Relaxed structures from a DFT study of interstitial H in amorphous Sn-Zn oxide (Sn:Zn = 1:2)

They can include metastable forms and reference structures, such as a clean host or a free molecule. Learned potentials proposed many of the starting structures, and made any amorphous part.

A periodic cell (HO88Sn22Zn44, charge +1), relaxed in r2SCAN:
155
Lattice="12.4159 0 0 0 12.4159 0 0 0 12.4159" pbc="T T T"
O 2.138 6.056 0.093
O 2.96 8.844 0.111
Zn 4.962 5.62 0.178
Zn 8.872 8.58 0.205
Sn 5.004 8.788 0.154
Sn 2.437 4.009 0.274
O 0.821 10.578 0.451
Sn 5.204 11.98 0.608
O 2.842 2.109 0.725
O 9.148 4.057 0.705
O 3.15 11.726 0.754
O 10.49 11.682 0.829
O 0.193 7.858 1.029
O 8.753 1.415 1.324
Zn 11.514 10.093 1.325
Zn 8.577 11.905 1.303
Sn 11.276 4.053 1.364
Zn 11.251 0.93 1.5
O 4.54 7.228 1.484
Sn 2.179 7.587 1.506
O 4.035 4.408 1.596
Zn 7.587 4.978 1.587
O 5.481 10.192 1.649
O 0.888 3.837 1.675
O 9.965 8.861 1.825
Zn 5.004 2.761 1.862
Sn 1.851 10.958 2.107
O 5.18 0.9 2.156
Zn 11.171 7.306 2.207
Zn 1.673 2.084 2.319
O 0.543 0.546 2.414
O 10.478 5.551 2.386
O 6.828 3.415 2.639
O 2.588 9.161 2.72
O 10.842 2.57 2.759
Zn 8.742 2.492 2.941
O 2.009 6.323 3.095
O 0.063 10.505 3.133
O 8.359 11.223 3.087
O 7.121 6.136 3.227
Zn 5.204 6.79 3.23
Zn 3.035 4.673 3.302
Zn 6.479 10.502 3.339
Zn 9.289 9.487 3.54
Zn 4.03 0.582 3.682
O 2.889 2.765 3.755
O 2.478 11.814 3.79
O 11.634 7.281 4.093
O 4.81 5.015 4.209
Zn 10.227 5.568 4.344
O 7.502 9.116 4.346
Sn 6.795 4.437 4.409
Zn 12.248 9.113 4.43
Sn 0.527 12.232 4.387
Zn 11.673 2.831 4.482
O 8.853 4.043 4.525
Zn 3.151 8.817 4.5
O 5.56 11.845 4.476
Zn 9.239 12.048 4.55
O 8.522 1.384 4.682
Zn 7.638 7.281 4.747
O 11.977 4.694 4.929
Sn 0.819 6.315 4.901
Zn 6.637 0.964 5.007
O 11.037 12.335 5.019
O 0.732 1.709 5.139
O 4.639 7.568 5.054
O 1.423 8.231 5.227
O 10.43 9.504 5.258
O 3.687 0.96 5.639
O 2.338 5.149 5.592
O 6.734 2.888 5.718
O 9.224 6.66 5.686
Sn 2.553 2.628 5.771
O 0.648 10.98 5.993
Sn 4.332 5.581 6.121
O 6.548 5.622 6.111
O 3.593 9.87 6.126
Sn 8.821 2.773 6.195
Zn 7.876 9.761 6.218
O 10.841 2.786 6.391
Sn 4.617 11.714 6.378
Zn 10.638 7.925 6.625
O 4.075 3.643 6.706
Sn 11.044 10.995 6.653
O 8.925 11.327 6.654
O 12.126 6.483 6.821
Zn 1.61 9.472 6.799
O 6.105 10.399 6.813
O 6.098 0.667 6.94
Sn 5.158 8.599 6.894
Zn 11.343 4.61 6.997
O 7.127 8.054 6.959
Zn 12.285 1.652 7.24
Zn 5.518 2.497 7.311
O 1.69 2.194 7.548
O 8.891 4.419 7.514
Sn 8.104 6.348 7.47
O 4.403 6.812 7.693
O 11.677 9.407 7.716
Zn 7.566 12.191 7.835
O 11.359 0.083 7.923
O 1.885 7.955 7.971
O 8.534 1.847 8.063
O 9.589 7.454 8.232
O 3.808 11.856 8.203
Zn 2.849 1.001 8.594
Sn 0.554 6.593 8.657
O 4.763 9.091 8.815
O 6.073 3.428 8.86
O 12.077 4.784 8.869
Zn 10.082 1.063 9.024
Sn 7.975 3.656 9.236
O 7.587 5.777 9.418
Sn 3.378 7.79 9.423
Zn 4.975 10.939 9.435
O 11.813 1.966 9.519
Zn 0.153 9.557 9.468
O 6.874 11.555 9.54
O 3.577 2.363 9.688
Zn 2.847 4.136 9.738
O 2.266 6.038 9.696
Zn 9.931 8.155 9.93
Zn 0.261 0.314 9.967
O 12.018 7.687 10.043
O 2.093 9.369 10.033
O 9.662 3.773 10.43
O 11.978 11.067 10.424
O 2.105 12.389 10.5
Zn 5.278 2.91 10.609
Sn 11.862 3.651 10.568
Zn 6.636 6.835 10.749
Zn 7.025 0.611 10.828
O 9.308 0.651 10.778
Zn 7.469 10.3 10.921
O 7.377 2.585 10.987
O 1.392 3.557 11.012
O 4.705 7.325 10.999
O 9.321 9.733 10.98
Zn 10.331 11.389 11.292
Zn 3.14 1.347 11.406
O 4.094 4.326 11.392
O 4.624 10.544 11.387
Sn 2.379 10.62 11.534
O 5.136 0.999 11.582
H 2.231 6.272 11.556
Zn 9.062 5.406 11.665
O 9.769 7.14 11.668
Zn 11.804 7.007 11.879
O 6.949 8.59 11.881
Sn 9.15 2.309 12.01
O 11.608 5.07 12.005
O 6.937 5.637 12.318
O 11.216 2.42 12.381
O 7.163 11.707 12.393

A periodic cell (HO88Sn22Zn44, charge +1), relaxed in HSE06:
155
Lattice="12.4159 0 0 0 12.4159 0 0 0 12.4159" pbc="T T T"
O 2.175 6.048 0.098
O 2.967 8.845 0.128
Zn 4.942 5.613 0.196
Zn 8.876 8.574 0.198
Sn 5 8.783 0.154
Sn 2.431 3.999 0.286
O 0.83 10.566 0.453
Sn 5.2 11.968 0.6
O 2.809 2.103 0.721
O 9.15 4.069 0.695
O 3.154 11.701 0.767
O 10.481 11.705 0.818
O 0.214 7.822 1.015
O 8.757 1.444 1.315
Zn 11.5 10.131 1.332
Zn 8.576 11.937 1.318
Sn 11.273 4.062 1.353
Zn 11.247 0.952 1.49
O 4.544 7.231 1.48
Sn 2.18 7.577 1.501
O 4.017 4.385 1.607
Zn 7.587 4.978 1.586
O 5.483 10.188 1.637
O 0.873 3.84 1.659
O 9.978 8.864 1.819
Zn 5.02 2.756 1.882
O 5.167 0.883 2.143
Sn 1.851 10.926 2.104
Zn 11.193 7.315 2.212
Zn 1.656 2.083 2.32
O 0.519 0.548 2.422
O 10.502 5.553 2.383
O 6.829 3.422 2.655
O 2.585 9.146 2.714
O 10.847 2.598 2.755
Zn 8.753 2.503 2.951
O 2.005 6.333 3.09
O 0.067 10.495 3.125
O 8.374 11.229 3.095
O 7.127 6.132 3.24
Zn 5.218 6.785 3.224
Zn 3.03 4.681 3.321
Zn 6.499 10.494 3.325
Zn 9.296 9.488 3.536
Zn 4.047 0.495 3.665
O 2.841 2.784 3.774
O 2.451 11.802 3.769
O 11.649 7.286 4.099
O 4.82 5.017 4.21
Zn 10.24 5.576 4.344
O 7.516 9.11 4.338
Sn 6.8 4.444 4.417
Sn 0.506 12.215 4.367
Zn 11.688 2.851 4.478
O 8.85 4.051 4.534
Zn 3.161 8.796 4.493
Zn 12.247 9.126 4.458
O 5.586 11.83 4.483
Zn 9.218 12.05 4.591
O 8.531 1.4 4.697
Zn 7.624 7.278 4.774
O 11.999 4.712 4.943
Sn 0.829 6.336 4.902
Zn 6.644 0.972 5.018
O 4.66 7.575 5.045
O 11.035 12.307 5.015
O 0.722 1.679 5.134
O 1.432 8.24 5.227
O 10.426 9.504 5.267
O 3.709 0.925 5.607
O 2.353 5.218 5.591
O 6.746 2.896 5.713
O 9.218 6.65 5.699
Sn 2.568 2.562 5.759
O 0.631 10.964 5.974
Sn 4.325 5.581 6.108
O 6.537 5.611 6.115
O 3.615 9.874 6.113
Sn 8.826 2.791 6.198
Zn 7.87 9.751 6.213
O 10.84 2.803 6.388
Sn 4.643 11.704 6.38
Zn 10.629 7.923 6.647
O 4.058 3.634 6.663
Sn 11.037 10.993 6.654
O 8.921 11.32 6.652
O 12.144 6.499 6.832
Zn 1.651 9.488 6.781
O 6.105 10.382 6.822
O 6.1 0.667 6.935
O 7.11 8.033 6.942
Sn 5.153 8.589 6.886
Zn 11.401 4.609 6.991
Zn 12.289 1.613 7.181
Zn 5.526 2.519 7.29
O 1.7 2.144 7.514
O 8.853 4.415 7.517
Sn 8.093 6.339 7.472
O 4.379 6.818 7.664
O 11.634 9.425 7.736
Zn 7.565 12.194 7.84
O 11.344 0.09 7.902
O 1.871 7.991 7.996
O 8.541 1.861 8.054
O 9.551 7.458 8.236
O 3.823 11.855 8.187
Zn 2.862 0.992 8.606
Sn 0.563 6.61 8.657
O 4.748 9.083 8.795
O 6.076 3.4 8.866
O 12.103 4.795 8.874
Zn 10.098 1.093 9.021
Sn 7.968 3.652 9.233
O 7.567 5.763 9.409
Sn 3.369 7.806 9.423
Zn 4.981 10.928 9.428
O 11.826 1.97 9.542
Zn 0.156 9.569 9.472
O 6.874 11.559 9.548
O 3.556 2.364 9.702
O 2.269 6.063 9.686
Zn 2.84 4.147 9.768
Zn 9.928 8.164 9.925
Zn 0.269 0.324 10.013
O 12.017 7.689 10.03
O 2.1 9.369 10.059
O 9.659 3.772 10.414
O 11.961 11.081 10.418
O 2.116 12.368 10.517
Zn 5.268 2.904 10.606
Sn 11.863 3.659 10.562
Zn 7.033 0.613 10.843
O 9.308 0.675 10.777
Zn 6.617 6.82 10.758
Zn 7.457 10.302 10.939
O 7.387 2.593 10.986
O 1.38 3.587 11.028
O 4.689 7.345 10.987
O 9.307 9.736 10.984
Zn 10.312 11.397 11.282
Zn 3.144 1.339 11.414
O 4.085 4.313 11.41
O 4.621 10.538 11.392
Sn 2.392 10.613 11.549
O 5.136 0.992 11.593
Zn 9.08 5.402 11.649
H 2.251 6.261 11.564
O 9.769 7.141 11.656
Zn 11.806 7.004 11.863
O 6.933 8.588 11.889
Sn 9.153 2.325 12.003
O 11.59 5.066 11.991
O 6.914 5.636 12.329
O 11.206 2.437 12.379
O 7.157 11.712 12.408

A periodic cell (HO88Sn22Zn44, charge -1), relaxed in r2SCAN:
155
Lattice="12.4159 0 0 0 12.4159 0 0 0 12.4159" pbc="T T T"
O 11.199 2.595 0.04
O 2.091 6.11 0.095
Sn 2.47 4.097 0.224
Zn 8.927 8.672 0.202
Sn 4.957 8.827 0.174
O 2.924 9.041 0.33
O 0.803 10.687 0.465
Sn 5.2 12.017 0.599
O 2.999 2.174 0.675
O 9.01 4.248 0.765
O 3.138 11.794 0.779
O 10.484 11.849 0.806
O 0.274 7.838 1.049
O 8.612 1.541 1.321
Zn 11.52 10.264 1.299
Zn 8.574 12.032 1.298
Zn 7.168 4.769 1.413
Zn 11.283 1.062 1.511
Sn 11.49 4.251 1.615
O 4.065 4.47 1.554
O 4.425 7.304 1.556
Sn 2.255 7.501 1.57
O 1.081 3.76 1.702
O 10.059 9.014 1.735
O 5.448 10.239 1.663
Zn 4.908 2.738 1.773
H 9.1 5.831 2.122
Zn 11.182 7.28 2.084
Sn 1.935 10.83 2.107
O 5.186 0.897 2.164
Zn 1.796 1.982 2.219
O 0.54 0.583 2.424
O 6.73 3.353 2.703
O 9.462 6.498 2.721
O 10.804 2.543 2.804
O 2.51 9.064 2.863
Zn 8.733 2.569 2.962
O 0.095 10.504 3.127
O 8.364 11.283 3.065
Zn 3.02 4.556 3.23
O 6.856 6.055 3.164
O 2.094 6.267 3.221
Zn 5.031 6.746 3.298
Zn 6.498 10.522 3.307
Zn 9.381 9.604 3.473
Zn 4.015 0.615 3.692
O 2.925 2.67 3.767
O 2.493 11.795 3.761
O 11.695 7.209 3.959
Zn 8.047 7.244 4.059
O 7.567 9.075 4.221
O 4.687 4.95 4.304
Zn 12.282 9.032 4.333
Sn 6.698 4.452 4.438
Zn 10.229 5.588 4.408
Sn 0.54 12.223 4.351
Zn 11.647 2.764 4.513
O 8.791 4.092 4.523
O 5.556 11.844 4.471
Zn 3.093 8.721 4.612
Zn 9.197 12.071 4.589
O 8.514 1.41 4.702
O 11.936 4.669 4.656
Sn 0.804 6.222 4.894
Zn 6.619 0.974 5.002
O 11.03 12.301 4.974
O 0.722 1.683 5.171
O 4.564 7.509 5.15
O 10.499 9.471 5.193
O 1.346 8.157 5.315
O 9.136 6.753 5.623
O 3.644 0.931 5.671
O 6.702 2.872 5.727
Sn 2.521 2.627 5.798
O 2.235 5.035 5.753
O 0.655 11.029 6.016
Zn 7.839 9.582 6.106
Sn 8.782 2.802 6.2
Sn 4.277 5.518 6.219
O 6.455 5.531 6.211
O 3.559 9.859 6.155
O 10.821 2.815 6.381
Sn 4.587 11.694 6.363
Zn 10.607 7.933 6.6
Sn 11.036 10.981 6.61
O 8.878 11.199 6.559
O 4.052 3.572 6.779
O 12.014 6.378 6.766
Zn 1.536 9.484 6.819
O 6.093 10.38 6.787
O 6.106 0.621 6.939
Sn 5.099 8.569 6.955
O 7.051 8.098 7.124
Zn 12.237 1.639 7.249
Zn 11.059 4.621 7.173
Zn 5.531 2.442 7.355
Sn 8.027 6.385 7.386
O 8.971 4.505 7.458
O 1.644 2.163 7.575
O 11.657 9.406 7.707
Zn 7.426 11.858 7.746
O 4.315 6.797 7.753
O 11.223 0.094 7.875
O 1.778 8.008 8.031
O 8.542 1.995 8.095
O 9.585 7.433 8.188
O 3.809 11.841 8.204
Zn 2.832 0.978 8.566
Sn 0.501 6.534 8.582
O 6.089 3.431 8.849
O 4.623 9.107 8.828
O 12.046 4.724 8.864
Zn 10.007 1.092 9.036
Sn 7.983 3.748 9.254
O 7.543 5.778 9.316
O 11.788 1.921 9.537
O 2.209 5.939 9.513
Sn 3.288 7.746 9.479
Zn 0.117 9.503 9.497
Zn 4.947 10.93 9.465
O 3.608 2.334 9.631
O 6.863 11.533 9.559
Zn 2.799 4.08 9.662
Zn 9.949 8.114 9.914
Zn 0.253 0.301 9.982
O 12.019 7.603 10.066
O 2.008 9.306 10.167
O 9.702 3.795 10.438
O 11.94 11.062 10.397
O 2.101 12.405 10.5
Zn 5.296 2.964 10.594
Sn 11.881 3.606 10.591
Zn 7.091 0.653 10.823
O 9.278 0.745 10.827
O 7.379 2.672 11
O 1.398 3.468 11.022
Zn 7.191 6.816 10.968
O 9.344 9.775 10.962
Zn 7.462 10.304 10.957
O 4.517 7.433 11.079
O 4.03 4.329 11.281
Zn 10.301 11.465 11.278
Zn 3.177 1.386 11.355
O 9.154 7.151 11.439
O 4.584 10.589 11.395
O 5.178 1.019 11.554
Sn 2.366 10.662 11.557
O 11.645 5.203 11.826
Zn 9.681 5.423 11.774
Zn 0.319 6.828 11.777
O 6.9 8.663 11.947
Sn 9.135 2.47 12.076
O 6.582 5.654 12.333
Zn 4.7 5.833 12.339
O 7.166 11.73 12.399

A periodic cell (HO88Sn22Zn44, charge -1), relaxed in HSE06:
155
Lattice="12.4159 0 0 0 12.4159 0 0 0 12.4159" pbc="T T T"
O 11.181 2.625 0.032
O 2.113 6.093 0.111
Sn 2.465 4.08 0.248
Zn 8.935 8.667 0.198
Sn 4.946 8.829 0.179
O 2.921 9.066 0.378
O 0.821 10.695 0.463
Sn 5.199 12.012 0.591
O 2.981 2.164 0.685
O 8.984 4.257 0.743
O 3.15 11.777 0.786
O 10.473 11.86 0.794
O 0.306 7.818 1.054
O 8.645 1.558 1.308
Zn 11.523 10.307 1.305
Zn 8.57 12.052 1.303
Zn 7.165 4.795 1.417
Zn 11.238 1.094 1.509
Sn 11.49 4.261 1.606
O 4.042 4.452 1.573
O 4.421 7.309 1.555
Sn 2.264 7.477 1.58
O 1.064 3.755 1.7
O 10.077 9.015 1.727
O 5.45 10.24 1.651
Zn 4.905 2.732 1.795
H 9.149 5.812 2.134
Zn 11.203 7.294 2.098
Sn 1.97 10.752 2.087
O 5.188 0.882 2.153
Zn 1.776 1.972 2.225
O 0.471 0.625 2.442
O 6.727 3.362 2.714
O 9.472 6.498 2.727
O 10.788 2.593 2.806
O 2.526 9.026 2.881
Zn 8.725 2.589 2.959
O 0.123 10.486 3.103
O 8.376 11.291 3.069
O 6.859 6.048 3.173
O 2.083 6.262 3.227
Zn 3.013 4.552 3.256
Zn 5.039 6.738 3.295
Zn 6.515 10.518 3.294
Zn 9.391 9.612 3.462
Zn 4.031 0.538 3.673
O 2.464 11.796 3.697
O 2.901 2.669 3.782
O 11.716 7.213 3.97
Zn 8.052 7.235 4.064
O 7.585 9.071 4.203
O 4.694 4.953 4.308
Sn 0.523 12.209 4.307
Sn 6.696 4.455 4.446
Zn 10.239 5.604 4.414
Zn 12.29 9.043 4.351
Zn 11.662 2.782 4.505
O 8.78 4.109 4.536
O 5.576 11.827 4.481
Zn 3.1 8.696 4.635
Zn 9.182 12.08 4.614
O 8.518 1.426 4.712
O 11.943 4.688 4.699
Sn 0.813 6.233 4.908
Zn 6.627 0.977 5.018
O 11.029 12.271 4.952
O 0.717 1.656 5.16
O 4.582 7.509 5.153
O 10.503 9.473 5.192
O 1.35 8.157 5.33
O 3.654 0.883 5.641
O 9.133 6.756 5.633
O 6.716 2.879 5.727
Sn 2.537 2.559 5.786
O 2.248 5.085 5.761
O 0.645 11.021 5.974
Zn 7.835 9.563 6.093
Sn 8.79 2.824 6.195
Sn 4.267 5.513 6.211
O 6.448 5.52 6.217
O 3.576 9.858 6.159
O 10.818 2.819 6.371
Sn 4.607 11.68 6.368
Zn 10.61 7.94 6.617
Sn 11.037 10.982 6.595
O 8.878 11.182 6.555
O 4.042 3.554 6.735
O 12.024 6.394 6.787
Zn 1.539 9.495 6.814
O 6.093 10.363 6.795
O 6.108 0.614 6.937
Sn 5.095 8.553 6.954
O 7.034 8.078 7.107
Zn 12.246 1.599 7.183
Zn 11.083 4.615 7.173
Zn 5.545 2.459 7.34
Sn 8.026 6.383 7.382
O 1.656 2.11 7.541
O 8.975 4.516 7.454
O 4.288 6.797 7.733
O 11.657 9.43 7.702
Zn 7.414 11.825 7.743
O 11.207 0.102 7.842
O 8.557 2.028 8.084
O 1.757 8.037 8.062
O 9.553 7.458 8.185
O 3.827 11.841 8.195
Zn 2.85 0.972 8.582
Sn 0.5 6.547 8.591
O 6.102 3.422 8.847
O 4.617 9.091 8.818
O 12.065 4.731 8.869
Zn 10.024 1.121 9.027
Sn 7.988 3.749 9.241
O 7.546 5.767 9.304
O 2.204 5.966 9.514
Sn 3.273 7.763 9.476
Zn 0.121 9.513 9.503
Zn 4.95 10.914 9.46
O 11.798 1.924 9.557
O 3.595 2.345 9.641
O 6.862 11.524 9.564
Zn 2.782 4.096 9.702
Zn 9.939 8.112 9.916
Zn 0.262 0.313 10.026
O 12.019 7.609 10.063
O 2.017 9.312 10.194
O 9.701 3.795 10.423
O 11.923 11.077 10.384
O 2.113 12.397 10.512
Zn 5.294 2.972 10.582
Sn 11.879 3.613 10.587
Zn 7.098 0.651 10.826
O 9.277 0.766 10.819
O 7.387 2.678 10.987
O 1.384 3.484 11.045
Zn 7.189 6.797 10.98
O 9.331 9.775 10.97
Zn 7.449 10.299 10.973
O 4.468 7.46 11.088
O 4.015 4.312 11.304
Zn 10.284 11.471 11.268
Zn 3.187 1.39 11.362
O 9.139 7.145 11.436
O 4.577 10.582 11.397
O 5.18 1.012 11.559
Sn 2.381 10.668 11.565
O 11.648 5.211 11.799
Zn 9.694 5.422 11.766
Zn 0.336 6.821 11.78
O 6.875 8.659 11.954
Sn 9.129 2.489 12.06
O 6.541 5.654 12.333
Zn 4.663 5.845 12.327
O 7.159 11.734 12.407

A periodic cell (HO88Sn22Zn44, charge -1), relaxed in r2SCAN:
155
Lattice="12.4159 0 0 0 12.4159 0 0 0 12.4159" pbc="T T T"
Zn 4.774 5.787 0.013
H 10.924 7.533 0.112
Zn 9.387 8.46 0.135
Sn 4.944 8.877 0.133
O 1.876 6.206 0.157
Sn 2.334 4.219 0.264
O 2.936 9.132 0.39
O 0.842 10.815 0.507
O 9.134 4.069 0.647
Sn 5.192 12.062 0.632
O 2.847 2.287 0.736
O 10.483 11.634 0.849
O 3.156 11.878 0.791
O 8.814 1.392 1.311
O 0.416 8.146 1.349
Zn 8.571 11.871 1.296
Sn 11.236 4.038 1.378
Zn 11.625 10.106 1.385
Zn 11.149 0.926 1.529
Zn 7.473 4.92 1.463
O 4.47 7.3 1.526
O 3.957 4.538 1.587
Sn 2.32 7.549 1.632
Zn 4.817 2.806 1.718
O 0.821 3.875 1.685
O 5.449 10.276 1.659
O 10.03 8.912 1.93
Zn 11.261 7.31 2.132
Sn 2.047 10.764 2.106
O 5.185 0.998 2.18
Zn 1.633 2.098 2.259
O 10.475 5.587 2.34
O 0.374 0.723 2.514
O 6.823 3.418 2.614
O 10.74 2.628 2.788
Zn 8.68 2.506 2.918
O 2.772 9.101 2.911
O 8.315 11.24 3.095
O 7.059 6.139 3.222
Zn 5.151 6.737 3.227
O 0.199 10.5 3.156
Zn 3.019 4.62 3.323
O 2.064 6.298 3.25
Zn 6.444 10.506 3.336
Zn 9.253 9.495 3.565
Zn 4.01 0.668 3.692
O 2.479 11.892 3.695
O 2.847 2.732 3.772
O 11.632 7.231 4.086
O 4.775 4.979 4.239
Zn 10.206 5.576 4.294
Sn 0.542 12.231 4.337
Sn 6.774 4.431 4.384
O 7.471 9.139 4.372
Zn 12.257 9.059 4.362
Zn 11.66 2.789 4.471
O 8.823 4.054 4.532
O 5.513 11.837 4.481
Zn 9.229 12.044 4.551
O 8.497 1.373 4.656
Zn 7.587 7.289 4.712
Zn 3.139 8.71 4.685
O 11.929 4.659 4.934
Sn 0.793 6.261 4.942
Zn 6.614 0.947 4.975
O 11.034 12.293 4.992
O 4.65 7.51 5.131
O 0.71 1.692 5.201
O 10.465 9.486 5.245
O 1.366 8.192 5.311
O 9.176 6.664 5.636
O 3.661 0.958 5.673
O 6.709 2.867 5.692
O 2.29 5.083 5.708
Sn 2.52 2.638 5.807
O 0.67 11.033 6.007
O 6.53 5.579 6.121
Sn 8.794 2.756 6.173
Sn 4.322 5.551 6.164
O 3.566 9.852 6.219
Zn 7.831 9.753 6.25
O 10.809 2.723 6.37
Sn 4.597 11.699 6.389
Zn 10.621 7.909 6.568
Sn 11.059 10.977 6.629
O 8.919 11.302 6.648
O 4.08 3.609 6.726
O 12.076 6.45 6.811
Zn 1.527 9.489 6.84
O 6.11 0.63 6.916
O 6.07 10.376 6.867
Zn 11.237 4.574 6.997
O 7.101 8.041 6.981
Sn 5.129 8.569 6.987
Zn 12.282 1.611 7.203
Zn 5.51 2.446 7.293
Sn 8.083 6.323 7.439
O 8.934 4.397 7.483
O 1.676 2.184 7.589
O 4.344 6.793 7.729
O 11.686 9.4 7.719
O 11.347 0.051 7.924
Zn 7.573 12.192 7.854
O 8.514 1.827 8.044
O 1.793 8.029 8.072
O 9.601 7.418 8.17
O 3.836 11.864 8.232
Zn 2.846 0.99 8.621
Sn 0.509 6.545 8.631
O 12.012 4.74 8.843
O 6.066 3.311 8.867
O 4.689 9.058 8.885
Zn 10.063 1.063 9.002
Sn 7.953 3.677 9.228
O 7.455 5.702 9.289
O 11.81 1.93 9.488
O 2.233 5.939 9.495
Sn 3.291 7.748 9.508
Zn 0.162 9.472 9.497
Zn 5.001 10.907 9.45
O 6.904 11.537 9.569
O 3.557 2.368 9.698
Zn 2.789 4.11 9.7
Zn 0.235 0.272 9.901
Zn 9.974 8.091 9.885
O 12.011 7.59 10.096
O 2.043 9.319 10.206
O 9.69 3.711 10.374
O 12.038 11.021 10.44
O 2.09 0.054 10.491
Sn 11.854 3.603 10.536
Zn 5.237 2.979 10.626
Zn 6.968 0.627 10.812
O 9.352 0.625 10.774
Zn 7.032 6.844 10.944
O 7.392 2.573 10.975
O 1.348 3.549 11.033
O 9.398 9.713 10.984
Zn 7.525 10.276 11.004
O 4.462 7.383 11.129
O 8.966 7.068 11.241
Zn 10.391 11.378 11.313
Zn 3.088 1.452 11.443
O 3.977 4.359 11.359
O 4.553 10.654 11.38
O 5.121 1.107 11.632
Zn 9.561 5.387 11.648
Sn 2.35 10.735 11.551
O 6.802 8.67 11.842
O 11.533 5.09 11.95
Sn 9.149 2.292 11.982
Zn 0.047 6.982 12.014
O 6.655 5.568 12.345
O 11.207 2.423 12.378
O 7.145 11.762 12.393

A periodic cell (HO88Sn22Zn44, charge -1), relaxed in HSE06:
155
Lattice="12.4159 0 0 0 12.4159 0 0 0 12.4159" pbc="T T T"
Zn 4.742 5.788 0.008
H 10.919 7.511 0.115
Zn 9.399 8.458 0.138
Sn 4.929 8.869 0.131
O 1.884 6.202 0.165
Sn 2.304 4.22 0.274
O 2.936 9.131 0.396
O 0.854 10.809 0.505
O 9.141 4.075 0.628
Sn 5.189 12.041 0.622
O 2.798 2.278 0.731
O 10.478 11.628 0.837
O 3.163 11.852 0.798
O 8.863 1.402 1.299
O 0.426 8.136 1.337
Zn 8.576 11.887 1.308
Sn 11.221 4.046 1.367
Zn 11.621 10.116 1.386
Zn 11.123 0.937 1.516
Zn 7.456 4.887 1.451
O 4.456 7.298 1.522
Zn 4.665 2.728 1.649
O 3.916 4.51 1.588
Sn 2.317 7.545 1.631
O 5.458 10.266 1.645
O 0.797 3.877 1.671
O 10.037 8.91 1.934
Zn 11.272 7.317 2.144
Sn 2.04 10.743 2.099
O 5.169 0.976 2.163
Zn 1.588 2.109 2.278
O 10.495 5.586 2.344
O 0.333 0.727 2.521
O 6.895 3.422 2.651
O 10.742 2.662 2.79
Zn 8.699 2.511 2.927
O 2.769 9.097 2.902
O 0.202 10.491 3.149
O 8.332 11.249 3.107
O 7.068 6.147 3.244
O 2.054 6.307 3.241
Zn 5.174 6.729 3.21
Zn 3.027 4.635 3.348
Zn 6.465 10.501 3.326
Zn 9.261 9.498 3.568
Zn 4.027 0.587 3.681
O 2.447 11.892 3.664
O 2.816 2.744 3.776
O 11.65 7.234 4.098
O 4.798 4.979 4.236
Zn 10.221 5.588 4.304
Sn 0.52 12.218 4.319
Sn 6.801 4.441 4.391
O 7.484 9.141 4.374
Zn 12.261 9.069 4.389
Zn 11.666 2.81 4.476
O 5.541 11.829 4.489
O 8.842 4.076 4.579
Zn 9.212 12.047 4.597
O 8.513 1.389 4.679
Zn 7.568 7.292 4.748
Zn 3.155 8.692 4.672
Sn 0.807 6.278 4.945
Zn 6.625 0.964 4.989
O 11.954 4.675 4.958
O 11.035 12.272 4.996
O 4.674 7.516 5.122
O 0.711 1.672 5.181
O 1.383 8.196 5.312
O 10.466 9.491 5.254
O 3.677 0.923 5.646
O 6.73 2.88 5.695
O 2.315 5.134 5.689
O 9.173 6.669 5.655
Sn 2.54 2.582 5.785
O 0.659 11.019 5.986
Sn 4.325 5.551 6.143
O 6.527 5.57 6.13
Sn 8.807 2.774 6.183
O 3.59 9.855 6.202
Zn 7.826 9.746 6.255
O 10.816 2.735 6.378
Sn 4.625 11.69 6.391
Zn 10.615 7.911 6.591
Sn 11.06 10.975 6.632
O 4.07 3.601 6.681
O 8.92 11.296 6.655
O 12.098 6.465 6.825
Zn 1.57 9.502 6.821
O 6.111 0.633 6.914
O 6.069 10.361 6.882
Zn 11.283 4.575 6.998
O 7.087 8.023 6.974
Sn 5.126 8.557 6.979
Zn 12.29 1.584 7.163
Zn 5.525 2.473 7.274
Sn 8.079 6.315 7.444
O 1.692 2.144 7.549
O 8.916 4.395 7.498
O 4.32 6.797 7.695
O 11.652 9.414 7.732
O 11.347 0.055 7.909
Zn 7.574 12.201 7.861
O 8.524 1.838 8.038
O 1.773 8.066 8.099
O 9.572 7.421 8.179
O 3.849 11.862 8.215
Zn 2.862 0.985 8.622
Sn 0.511 6.563 8.635
O 6.079 3.288 8.874
O 12.031 4.754 8.853
O 4.676 9.046 8.867
Zn 10.082 1.087 8.998
Sn 7.955 3.674 9.226
O 7.451 5.687 9.285
Zn 5.005 10.894 9.441
O 11.826 1.937 9.5
O 2.235 5.966 9.48
Sn 3.277 7.768 9.508
Zn 0.167 9.481 9.496
O 6.899 11.547 9.577
O 3.54 2.375 9.7
Zn 2.777 4.129 9.726
Zn 0.24 0.278 9.927
Zn 9.961 8.091 9.891
O 12.012 7.595 10.09
O 2.052 9.331 10.222
O 9.694 3.71 10.36
O 12.023 11.029 10.43
O 2.098 0.038 10.499
Sn 11.851 3.61 10.532
Zn 5.226 2.979 10.615
Zn 6.974 0.633 10.83
O 9.358 0.644 10.769
O 7.41 2.579 10.975
O 1.334 3.568 11.04
Zn 7.032 6.83 10.96
O 9.382 9.711 10.994
Zn 7.513 10.276 11.016
O 4.423 7.394 11.127
O 8.956 7.066 11.248
Zn 10.376 11.378 11.303
Zn 3.085 1.45 11.435
O 3.956 4.341 11.379
O 4.549 10.652 11.382
Zn 9.58 5.393 11.634
Sn 2.362 10.733 11.563
O 5.115 1.116 11.658
O 6.764 8.668 11.825
O 11.537 5.084 11.941
Sn 9.162 2.303 11.969
Zn 0.058 6.986 12.007
O 11.205 2.441 12.369
O 6.623 5.574 12.362
O 7.138 11.769 12.405
